Simulation summary

With r2SCAN+rVV10 with HSE06 band edges, we obtain for Ca3PN(110) on a SiO2(110) (I-42d) substrate, fit 2 a valence band discontinuity ΔE_v (positive if higher in Ca3PN) of 5.91 eV and a conduction band discontinuity ΔE_c (positive if higher in Ca3PN) of -0.294 eV.
Calculations on BaWO4(001) on a NaCl(100) substrate with r2SCAN+rVV10 with HSE06 band edges yield a valence band discontinuity ΔE_v (positive if higher in BaWO4) of -0.232 eV and a conduction band discontinuity ΔE_c (positive if higher in BaWO4) of -0.701 eV.
Calculations on cubic LaAlO3(110) on a Ca2GeO4(010) substrate with r2SCAN+rVV10 with HSE06 band edges yield a valence band discontinuity ΔE_v (positive if higher in LaAlO3) of 0.934 eV and a conduction band discontinuity ΔE_c (positive if higher in LaAlO3) of 0.350 eV.
With r2SCAN+rVV10 with HSE06 band edges, we obtain for AlTaO4(010) on a TiO2(100) (P42/mnm) substrate a valence band discontinuity ΔE_v (positive if higher in AlTaO4) of 0.246 eV and a conduction band discontinuity ΔE_c (positive if higher in AlTaO4) of 1.85 eV.